Simulation summary

Within r²SCAN on r²SCAN+rVV10 geometries, a freestanding (111)-oriented HfO₂ thin film 5 cation layers thick, cut from the ferroelectric orthorhombic Pca2_1 phase (polar axis [001], adsorbates: F⁻ (positive face) and H⁺ (negative face), 1 each per 45 Å²) (remark: not checked against measurements; sensitive to the arrangement of H) is found to have a difference in vacuum energy level, positively poled face minus negatively poled face of 1.43 eV.
Within LDA on r²SCAN+rVV10 geometries, a freestanding (100)-oriented Hf₀.₅Zr₀.₅O₂ thin film 6 cation layers thick, cut from the ferroelectric orthorhombic Pca2_1 phase (1 HCl adsorbed for every 26 Å² of each face, alternately stacked Hf and Zr planes, polar direction parallel to c) (remark: not checked against measurements; sensitive to the arrangement of H) is found to have a difference in vacuum energy level, positively poled face minus negatively poled face of -0.19 eV.
a freestanding (001)-oriented ZrO₂ thin film 6 cation layers thick, cut from the ferroelectric orthorhombic Pca2_1 phase (polar axis c, in-plane lattice relaxed, with areas as cut, with 1 × (OH⁻ added on the positive face and H⁺ added on the negative face) per 27 Å² cell) was studied in HSE06 on r²SCAN+rVV10 geometries (remark: not checked against measurements; sensitive to the arrangement of H), where its difference in vacuum energy level, positively poled face minus negatively poled face equals 0.06 eV.
a freestanding (0001)-oriented film of wurtzite AlN (P63mc, 2 cation layers thick) (2 by 2 cell, the positive face taking up 3 F⁻ and the negative face the same number of H⁺ for every 33 Å²) was studied in r²SCAN+rVV10 (remark: not checked against measurements; sensitive to the arrangement of H), where its difference in vacuum energy level, positively poled face minus negatively poled face equals 4.41 eV.